First-principles data

Calculations on a (110) slab of TiAgZnIn (space group P4mm) (d$_{slab}$ = 8.4 Å) with r²SCAN yield a computed band gap of 0.00 eV.

With r²SCAN, we obtain for a neutral Pd vacancy (VPd) (8-fold site) in Sr$_2$Pd$_3$InSn$_4$ (space group P-4m2) (30 atoms per supercell, pure elements as reference) a formation energy of 1.21 eV.

Calculations on a (010) slab of Sr$_2$UCu$_2$S$_5$ (space group C2/m) (d$_{slab}$ = 3.9 Å) with r²SCAN yield an ionization potential of 4.10 eV.

With r²SCAN, we obtain for a neutral Ge vacancy (VGe) (next to 1 Ge and 3 Si) in SnGeSi$_4$ (space group P3m1) (36 atoms per supercell, pure elements as reference) a formation energy of 0.87 eV.

Calculations on Lu substituting for Sc (site 3 of 3) in Y2Sc3In2N7 (space group R3m) (1 in 9) with HSE06 yield a computed widest gap near the Fermi level of 1.683 eV and a computed gap between filled and empty levels of 1.683 eV.

With HSE06, we obtain for Sr substituting for K in KNaC2 (space group Pnma) (1 in 8) a computed widest gap near the Fermi level of 4.309 eV, a computed gap between filled and empty levels of 0.346 eV, a net spin moment of the cell of 1 μB and a largest spin moment on one atom of 0.117 μB.

With PBEsol, we obtain for a (10-11) slab of CdPbO$_3$ (space group R-3) (d$_{slab}$ = 9.3 Å) a computed band gap of 0.38 eV.

Calculations on Y substituting for Sr in SrPtAs (space group I41md) (1 in 10) with PBEsol yield a substitution energy of -0.55 eV.

Calculations on a (101) slab of Hf$_4$InSn (space group P4/mcc) (d$_{slab}$ = 4.3 Å) with SevenNet-0 (machine-learned potential) yield a surface energy of 1.25 J/m2.

With r2SCAN+SOC, we obtain for neutral antisite Ga on the Cu sublattice (GaCu) in Pt$_2$CuGa (space group I4/mmm) (32 atoms per supercell, pure elements as reference) a formation energy of -0.41 eV.

With SevenNet-l3i5 (machine-learned potential), we obtain for a neutral Ga vacancy (VGa) (4-fold site) in Sc$_4$Ga$_5$Al (space group P4/m) (30 atoms per supercell, pure elements as reference) a formation energy of 1.80 eV.

With HSE06, we obtain for Sc$_2$InN$_3$ (space group Pmmn) a volume of 11.7 Å³/atom.

With vdW-DF3-opt2, we obtain for Al$_2$C (space group P-3m1) a density of states within about 0.4 eV of the Fermi level of 0.157 states/eV per atom.

Calculations on a (100) slab of KLiS (space group P4/nmm) (d$_{slab}$ = 4.3 Å) with r²SCAN yield an electron affinity of 0.81 eV.

With LDA, we obtain for a (100) slab of La$_2$ScTe$_2$S$_2$ (space group I4/mmm) (d$_{slab}$ = 4.8 Å) a computed band gap of 0.00 eV.

With PBEsol, we obtain for HfSc2Ru4In (space group C2/m) a volume of 16.1 Å³/atom.

Calculations on substitutional Cd on the Ga site (CdGa) (site 3 of 4) in Mg$_2$ZnGa$_9$ (space group P4/mmm) (site fraction 1/18) with MACE-MPA-0 (machine-learned potential) yield a substitution energy of 0.15 eV.

With HSE06, we obtain for a (100) slab of Sc$_4$AsTe$_3$ (space group I4/mmm) (d$_{slab}$ = 8.5 Å) a work function of 3.09 eV.

Calculations on Zn substituting for Mg (site 4 of 5) in Mg12In3Ga (space group P4/mmm) (1 in 48) with r²SCAN yield a density of states within about 0.4 eV of the Fermi level of 0.348 states/eV per atom.

Calculations on WO$_3$ (tungstic oxide) (space group P2$_1$2$_1$2$_1$) with PBEsol yield a lattice constant a of 5.296 Å, a lattice constant b of 5.346 Å and a lattice constant c of 7.708 Å.

With PBEsol, we obtain for Sb$_5$Se$_8$ (space group F-43m) a density of states within about 0.4 eV of the Fermi level of 0.251 states/eV per atom.

Calculations on Ag$_3$Br$_2$Cl$_2$ (space group P-1) with vdW-DF2 yield a volume of 27.4 Å³/atom.

Calculations on Ca$_2$TeCl$_2$ (space group P-3m1) with HSE06 yield an electron effective mass of 0.49 m_e.

Calculations on a neutral H interstitial defect (H$_\text{i}$) in RbBe$_2$F$_5$ (space group C2) (32 atoms per supercell, pure elements as reference) with LDA (remark: doubtful: it includes the strain energy of another functional's geometry) yield a formation energy of 2.32 eV.

With r²SCAN, we obtain for a (001) slab of BiF$_2$Cl (space group Cmcm) (d$_{slab}$ = 10.8 Å) a computed smallest direct gap of 4.093 eV.

Calculations on the (100) surface of Y2Mo2Ge2C (space group C2/m) (9.2 Å film) with LDA yield a computed band gap of 0.00 eV.

Calculations on Sn substituting for Ga (next to 6 Ga and 6 Ti) in Ti3TaGa2N2 (space group P3m1) (1 in 8) with PBEsol yield a density of states within about 0.4 eV of the Fermi level of 0.454 states/eV per atom.

Calculations on the (010) surface of LaCrS3 (space group Pnma) (5.7 Å film) with PBEsol yield a surface energy of 1.04 J/m2.

Calculations on PtAu$_3$B$_4$ (space group C222) with PBEsol yield a reflectance at 589 nm of 34.87 %, a refractive index at 589 nm of 1.829, an extinction coefficient at 589 nm of 1.797, a refractive index at 193 nm of 1.775 and an extinction coefficient at 193 nm of 1.684.

Calculations on a (110) slab of TaRhCuGa (space group F-43m) (d$_{slab}$ = 4.3 Å) with optB88-vdW (remark: doubtful: it includes the strain energy of another functional's geometry) yield a surface energy of 1.70 J/m2.

Calculations on substitutional Mg on the Mn site (MgMn) in Mn$_2$Fe$_2$Co (space group I4/mmm) (site fraction 1/10) with PBEsol yield a lattice constant a of 2.780 Å, a lattice constant c of 14.28 Å, a mean distance from the doped site to its 14 nearest neighbours of 2.631 Å and a change in volume per atom of 1.651 %.

With r2SCAN-L, we obtain for substitutional Zn on the Mn site (ZnMn) in MnFe$_2$Al (space group Fm-3m) (site fraction 1/8) (remark: not the ground state) a density of states within about 0.4 eV of the Fermi level of 1.159 states/eV per atom, a spin polarisation near the Fermi level of -24.63 %, a net spin moment of the cell of 49.12 μB and a largest spin moment on one atom of 2.356 μB.